Simulation summary

r2SCAN+rVV10 run on Ac3AlS6 [Cmc21, no. 36] finished: compression modulus = 60 GPa
r2SCAN+rVV10 run on KDyS2 [R-3m, no. 166] finished: compression modulus = 50 GPa
r²SCAN run on SmNb2N4 [Pnma, no. 62] finished: compression modulus = 218 GPa
r2SCAN+rVV10 run on ordered CaZr0.5Ti0.5SiO5 [P-1, no. 2] finished: compression modulus = 130 GPa
r²SCAN run on Gd2O2Te [I4/mmm, no. 139] finished: compression modulus = 82 GPa
r²SCAN run on AgBiPtS2 [Cmc21, no. 36] finished: compression modulus = 83 GPa
r²SCAN run on MnIn31P32 [P-43m, no. 215] finished: compression modulus = 68 GPa
r²SCAN run on GdMgTl2 [P4/mmm] finished: compression modulus = 53 GPa
r2SCAN+rVV10 run on NaIn(SeO4)2 [C2/m] finished: compression modulus = 41 GPa
GGA-PBEsol run on ordered Hf0.25Ti0.75N [Cmmm, no. 65] finished: compression modulus = 290 GPa
r²SCAN run on SrSnO3 [R-3, no. 148] finished: compression modulus = 124 GPa
r²SCAN run on Ti4TaC4 [C2/m, no. 12] finished: compression modulus = 222 GPa